Calculated properties

crystal, symmetry, system, method, remark, isotropic ¹¹⁵In hyperfine coupling a [MHz], axial ¹¹⁵In hyperfine coupling b (A∥ = a + 2b) [MHz]
c-indium oxide, -, "interstitial oxygen, charge +1, spin 1/2, about C1 symmetry, nucleus: In with 6 O at 2.08 to 2.26 Å, 2.18 Å from the atom with the most spin", r²SCAN on HSE06 geometries, the isotropic part lacks core polarization, -45.9, -1.43
InGaZnO4, P2/m, "Cr on Ga's site, Ga and Zn ordered in rows, charge 0, spin 3/2, about Cs symmetry, nucleus: In with 6 O at 2.16 to 2.25 Å, 3.67 Å from the atom with the most spin", HSE06 hybrid DFT, the isotropic part lacks core polarization, 11.2, 0.78